Calculated properties

Calculations on ordered TiTa₀.₅Nb₀.₅ [P2₁/m] (2 + 2 superlattice) with optB88-vdW yield a DOS near EF (about ±0.4 eV) of 1.466 states/eV per atom.
Calculations on Ta8MnFeP2 [P4/m] (2 + 2 superlattice) with MACE-MPA-0 (machine-learned potential) yield a bulk elastic modulus of 265 GPa.
With r2SCAN, we obtain for CsRbAg₂Cd₂Se₄ [P-4m2] (2 + 2 superlattice) a mean atomic volume of 28.5 Å³/atom.
Calculations on HfPdNiGa [F-43m] with MS2 yield a DOS near EF (about ±0.4 eV) of 0.588 states/eV per atom.